Cs₄MgCdSn₂ in C2/m (C2/m-ordered, unlike-pair fraction 33%) was studied in PET-OMAD-S (machine-learned potential), where its total energy with respect to the C2/m configuration with 100% unlike-atom pairs equals 1.247 meV/atom.